- orthorhombic calcium lead tin oxide (CaPbSn2O6) (space group Pmm2), lattice fixed to that of CaPbZr2O6: PBEsol mean distance to the nearest neighbour 2.133 Å, mean distance from the Sn site to its 6 nearest neighbours 2.092 Å
- NiCu3 (space group Cmmm), at 1.5 GPa: r²SCAN longest distance from Ni to its first shell of neighbours 2.874 Å, change in volume -0.827 %
- tetragonal barium zirconium titanium oxide (Ba2ZrTiO6) (space group P4/mmm), -1% strain applied along the [001] axis: r²SCAN volume 13.7 Å³/atom
- orthorhombic V-Pt-Ni compound VPtNi (space group Imm2): r²SCAN (remark: doubtful: it includes the strain energy of another functional's geometry) formation energy -0.43 eV/atom
- Ni3Cu3Sn2 (space group Pm), -3% uniaxial strain along [001]: MACE-MPA-0 (machine-learned potential) volume 13.4 Å³/atom
- 4H-silicon carbide: PBE calculated smallest direct gap 3.370 eV; vs measured: SiC (cubic, F-43m): smallest direct gap 6.0 eV (300 K)
- rhombohedral rubidium hexafluoroantimonate (RbSbF6) (space group R-3), -2.4% biaxial strain parallel to (10-10): PBE0@PBE calculated smallest direct gap 8.332 eV
- tetragonal ordered Ta0.5Nb0.5Se4 (space group P422): PBEsol bulk modulus 53 GPa